DFT results

r²SCAN+rVV10 gives HfCl4 adsorbed on a full inhibitor layer of (dimethylamino)trimethylsilane (bound by SiMe3(NMe2) → SiC3H9* + C2H6N*; 1.1 per nm²), less one molecule per cell, on (2×1)-O/Mo(110) with 1/2 ML of O at 3-fold sites (cell footprint 1.82 nm²) a shortest distance from the molecule's Hf to the surface's Mo of 3.15 angstrom, a shortest distance from the molecule's Hf to the surface's O of 2.13 angstrom, a height of the precursor Hf atom above the topmost heavy atom of the undisturbed layer of -0.9 angstrom and a Bader net charge of the adsorbate of -0.02 e.